Simulation summary

Within GGA-PBEsol, HfGeO4 [P-421m] (-1.2% biaxial strain in the (001) plane) is found to have a mean electron effective mass of 0.46 electron masses.
lead strontium zirconium oxide (PbSrZr2O6) [Amm2] was studied in GGA-PBE (remark: doubtful), where its mean electron effective mass equals 0.93 electron masses.
YSc2InN4 [R3m] (-1.2% biaxial strain in the (0001) plane) was studied in GGA-PBEsol, where its mean electron effective mass equals 0.39 electron masses.
TlSbO3 [R-3] (on the lattice of KSbO3) was studied in DFT-LDA, where its mean electron effective mass equals 1.80 electron masses.